DFT results

tetragonal (P42/nmc) HfO2 with Sc on 6.25% of the cation sites and compensating vacancies on 1.56% of the O sites, clamped to the polar phase's (001) plane at -2% biaxial strain, in its own lowest orientation, one quasi-random Hf30Sc2O63 cell | r2SCAN+rVV10 (remark: not checked against measurements) | shortest lattice parameter of the pseudocubic cell: 4.918 angstrom | intermediate pseudocubic lattice parameter: 5.085 angstrom | long-axis lattice parameter of the pseudocubic cell: 5.120 angstrom